When CsTaBr6 (C2/m) is calculated with vdW-DF-C09 (remark: doubtful: it relaxed to a cell whose proportions differ from the given one's by over 8%), the harmonic average of the effective mass of holes over crystal directions is 0.733 m_e.
We ran HSEsol on ordered Mg0.25Zn0.75Se (#8) (Cm order with 42% unlike pairs) and found that its calculated bandgap energy is 2.44 eV.
We ran HSE06 on ordered InAs0.5SbP2.5 (#119) (remark: doubtful: it includes the strain energy of another functional's geometry) and found that its heat of formation is 0.21 eV per atom.
We ran HSE06 on Al8C2S7O (#8) (-0.75% biaxial strain in the (010) plane) and found that its a is 9.896 Å, its length of lattice vector b is 6.698 Å, its cell length c is 10.01 Å, its ρ is 2.412 g/cm3, its mean nearest-neighbor separation is 2.053 Å and its shortest S–neighbor distance in the first coordination shell is 2.214 Å.
When CdHfF6 (#123) (-1.5% biaxial strain in the (001) plane) is calculated with PBEsol (remark: doubtful: the smearing may have much effect on the result), the R at 589 nm is 2.628 %, the refractive index at 589 nm is 1.387 and the extinction coefficient at 589 nm is 0.004.
We ran HSE06 on YAuZn2Ge (I4mm) (on the lattice of CaAuZn2Ge) and found that its calculated bandgap energy is 0.00 eV.
When In2AlPAs2 (#156) is calculated with HSE06, the average volume per atom is 25.6 Å^3/atom.
When V3Cr3Ge2 (Pmm2) (+4.5% shear strain between [010] and [001]) is calculated with r2SCAN, the mean nearest-neighbor separation is 2.365 Å, the shortest V–neighbor distance in the first coordination shell is 2.304 Å and the longest center-to-vertex distance in the V coordination polyhedron is 2.896 Å.
When MnFe3Si4 (R3) is calculated with r2SCAN, the DOS near E_F (about ±0.2 eV) is 0.561 states/eV per atom, the spin polarization around the Fermi energy is -76.66 % and the max. atomic spin moment m_s is 1.984 μ_B.
We ran r2SCAN on Hf6CoTe2 (P-62m) and found that its heat of formation is -0.48 eV per atom.
When ordered ZrSi1.5Ge1.5C (#160) is calculated with MS2 (remark: doubtful: it includes the strain energy of another functional's geometry), the heat of formation is 0.24 eV per atom.
We ran rVV10 on Sr2SeI2 (#166) and found that its C33 is 30.18 GPa, its C44 is 9.75 GPa and its isotropic Poisson ratio (VRH) is 0.274.
When CaRhN (#131) is calculated with RPA@r²SCAN, the heat of formation is -0.55 eV per atom.
We ran r²SCAN+rVV10 on Pt2CuAl4 (#139) (on the lattice of Co2CuAl4) and found that its DOS near E_F (about ±0.2 eV) is 0.294 states/eV per atom.
We ran evGW0@r²SCAN on Ge2Se5 (#12) and found that its calculated lowest direct bandgap is 1.643 eV.
When Pb3CdSe4 (Amm2) (at 4 GPa) is calculated with r²SCAN+rVV10, the a is 8.590 Å, the length of lattice vector b is 4.051 Å, the cell length c is 11.61 Å, the ρ is 8.627 g/cm3, the mean nearest-neighbor separation is 2.781 Å and the shortest Se–neighbor distance in the first coordination shell is 2.656 Å.
We ran HSE06 on Cd3MgZn2Se5Te (Cm) (+1.5% shear strain between [100] and [010]) and found that its calculated bandgap energy is 1.86 eV.
When EuLi4P3 (#123) is calculated with optPBE-vdW, the heat of formation is -0.88 eV per atom.
We ran PBEsol on SrFeSb2O6 (#146) (on the lattice of CaFeSb2O6) and found that its G_VRH is 25.98 GPa, its Young's modulus (Voigt–Reuss–Hill average) is 69.93 GPa, its C11 is 214.5 GPa, its C12 is 143.7 GPa, its C13 is 83.50 GPa and its C33 is 48.84 GPa.
When Sc2CuInO5 (#156) (at 9 GPa) is calculated with LDA (VWN), the calculated bandgap energy is 0.00 eV.
When VTe2 (vanadium ditelluride) (#160) is calculated with HSE06+D3(BJ), the net magnetic moment μ is 0.33 Bohr magnetons per atom.
When C2HgN2Se2 (#14) is calculated with r²SCAN+D3(BJ)-ATM, the heat of formation is 0.34 eV per atom.
When CaLiGa3 (I-4m2) (-3% uniaxial strain along [100]) is calculated with LDA, the average volume per atom is 18.0 Å^3/atom.
We ran LDA on ordered In1.25Ga0.25Al0.5NAs (#6) and found that its DOS near E_F (about ±0.4 eV) is 0.104 states/eV per atom.